DFT results

Q: What does DFT-PBEsol give for LaCuOTe (lanthanum copper oxytelluride) [P4/nmm]?
A: The formation energy per atom is -1.91 eV atom⁻¹.

Q: What does DFT (LDA) give for AgCuAl2 [I-4m2]?
A: The DOS near EF (about ±0.2 eV) is 0.359 states/eV per atom and the average electron speed at the Fermi level is 8.848 10⁵ m/s.

Q: What does DFT (LDA) give for AlCa2LaO [P4/mmm]?
A: The DOS near EF (about ±0.4 eV) is 0.405 states/eV per atom.

Task: estimate the DFT (r2SCAN) result for AgP2 (silver diphosphide) [P2_1/c].
Answer: formation energy per atom -0.05 eV atom⁻¹
Experiment gives it a formation enthalpy of -11 kcal/mol, or -0.159 eV/atom (298 K).

Task: estimate the PET-OMAD-S (machine-learned potential) result for AuCuGeLa2SnZn4 [Amm2].
Answer: formation energy per atom -0.50 eV atom⁻¹

Q: What does DFT-PBEsol give for TaNbCu3Al3 [P4mm] (-3% biaxial strain in the (001) plane)?
A: The mean atomic volume is 14.1 Å3/atom.

Q: What does DFT (r2SCAN) give for HgMg3Se4 [P-43m] (biaxially strained by +0.8% in the (111) plane)?
A: The lattice constant a is 6.018 angstrom, the D_calc is 4.492 g/cm³, the mean nearest-neighbour distance is 2.588 angstrom, the shortest bond length from Se to its first coordination sphere is 2.573 angstrom, the maximum first-shell bond length around selenium is 2.690 angstrom and the ε⊥ (normal to the (111) plane) is -0.655 %.

Q: What does DFT-PBEsol give for AgGaTe3Zn [Cm]?
A: The formation energy per atom is -0.27 eV atom⁻¹.

Task: estimate the r2SCAN+D3(BJ)+SOC result for 1T-VTe2 [P-3m1] (-1.5% biaxial strain in the (0001) plane).
Answer: calculated band-gap energy 0.00 eV

Q: What does DFT-PBEsol give for Hf4CuZn [P4/mmm]?
A: The softest optical mode frequency at q = 0 (negative if unstable) is 58.88 cm-1.

Q: What does r2SCAN+SOC give for Br2F4HfK2 [C2/m]?
A: The mean atomic volume is 26.7 Å3/atom.

Q: What does DFT-PBEsol give for BiSb (bismuth antimonide) [R3m]?
A: The softest optical mode frequency at q = 0 (negative if unstable) is 80.31 cm-1.

Task: estimate the PET-OMAD-S (machine-learned potential) result for Ba3BiO [Pm-3m].
Answer: modulus of rigidity (Hill average) 23.38 GPa, polycrystalline Young's modulus (Hill) 58.30 GPa, C11 70.17 GPa, C12 22.50 GPa, C44 23.08 GPa and Voigt-Reuss-Hill Poisson ratio ν_VRH 0.247

Q: What does DFT (r2SCAN) give for AcAlLi2SSeTe2 [Cm]?
A: The harmonic mean of the directional hole effective masses is 0.642 m_e, the highest Gamma-point phonon wavenumber of the calculated cell is 434.3 cm-1 and the ΔE_mix vs. Cm Li2AcAlSe3S and Cm Li2AcAlTe3S is 6.649 meV per atom.

Q: What does DFT-PBEsol give for GeHfO3 [P21/m]?
A: The mean atomic volume is 13.4 Å3/atom.

Q: What does SOGGA give for AgNiZn2 [P4/mmm]?
A: The mean atomic volume is 13.2 Å3/atom.

Q: What does DFT-PBEsol give for NbWHfC3 [P3m1]?
A: The mean atomic volume is 13.9 Å3/atom.

Q: What does HSE12s give for AuGaNi2 [P4/mmm] (biaxially strained by +2.4% in the (001) plane)?
A: The calculated band-gap energy is 0.00 eV.

Q: What does HISS give for CaInSnH [P3m1]?
A: The softest optical mode frequency at q = 0 (negative if unstable) is 84.86 cm-1.

Task: estimate the DFT-PBEsol result for AlGa2N4Sc [I-4].
Answer: mean atomic volume 11.8 Å3/atom

Q: What does MACE-MPA-0 (machine-learned potential) give for Ni3S [Cmcm] (remark: doubtful: it relaxed to a cell whose proportions differ from the given one's by over 8%)?
A: The modulus of rigidity (Hill average) is 42.63 GPa, the polycrystalline Young's modulus (Hill) is 114.1 GPa, the Voigt-Reuss-Hill Poisson ratio ν_VRH is 0.338, the longitudinal wave velocity of the polycrystalline aggregate is 4.951 km s⁻¹, the aggregate shear-wave velocity VS is 2.448 km s⁻¹ and the elastic Debye temperature θD is 355.9 K.

Task: estimate the DFT (r2SCAN) result for As2SSc3 [P-3m1].
Answer: DOS near EF (about ±0.2 eV) 0.299 states/eV per atom, free-carrier plasma energy averaged over all directions 4.247 eV, ab-plane unscreened plasma frequency 4.317 eV, free-carrier plasma energy in the c direction 4.106 eV, ρ × λ (directional average) 19.00 10⁻¹⁶ Ω m² and ρλ perpendicular to the c-axis 18.37 10⁻¹⁶ Ω m²

Q: What does DSH give for Na6OSe2 [P-3m1] (on the lattice of Na6OTe2)?
A: The calculated minimum direct band gap is 3.037 eV.

Q: What does PET-OMat-S (machine-learned potential) give for GaMg2N4P [Pmn2_1] (biaxially strained by -0.8% in the (001) plane)?
A: The strain energy is 1.528 meV per atom and the mean in-plane stress (negative in compression) is -2.746 GPa.

Task: estimate the HSE06+BSE result for Br2CsRb [P4/mmm] (lattice fixed to that of CsRbCl2).
Answer: n at 589 nm including e–h interaction 1.960

Q: What does SG4 give for AgCuInSc [F-43m] (biaxially strained by -1% in the (001) plane)?
A: The DOS near EF (about ±0.2 eV) is 0.376 states/eV per atom, the average electron speed at the Fermi level is 5.914 10⁵ m/s, the strain energy is 1.066 meV per atom and the mean in-plane stress (negative in compression) is -0.822 GPa.

Q: What does DFT-PBEsol give for IrSiTa [F-43m]?
A: The modulus of rigidity (Hill average) is 89.08 GPa, the polycrystalline Young's modulus (Hill) is 236.6 GPa, the C11 is 315.2 GPa, the C12 is 185.8 GPa and the C44 is 110.3 GPa.

Q: What does DFT-PBEsol give for Fr2BaSrF6 [Fm-3m]?
A: The mean atomic volume is 23.4 Å3/atom.

Q: What does r2SCAN-L give for AlAs2Ga2InSb2 [Amm2]?
A: The ΔE_mix vs. Amm2 InGa2AlSb4 and Amm2 InGa2AlAs4 is 31.61 meV per atom.

Task: estimate the PET-OMAD-S (machine-learned potential) result for Ag2In2Se5TeZn2 [P1].
Answer: modulus of rigidity (Hill average) 17.28 GPa, polycrystalline Young's modulus (Hill) 46.68 GPa, highest Gamma-point phonon wavenumber of the calculated cell 226.1 cm-1, ΔE_mix vs. Cm AgZnInTe3 and Cm AgZnInSe3 4.822 meV per atom, Voigt-Reuss-Hill Poisson ratio ν_VRH 0.351 and longitudinal wave velocity of the polycrystalline aggregate 3.621 km s⁻¹

Q: What does DFT (r2SCAN) give for Ca2O6ScTa [I4/m]?
A: The softest optical mode frequency at q = 0 (negative if unstable) is -151.8 cm-1, the relative permittivity εr (electronic contribution, averaged over directions) is 4.322, the zero-frequency electronic refractive index (directional average) is 2.079 and the Δn (ne − no) is 0.032.

Q: What does DFT (r2SCAN) give for Si5Sn [P3m1]?
A: The softest optical mode frequency at q = 0 (negative if unstable) is 71.84 cm-1.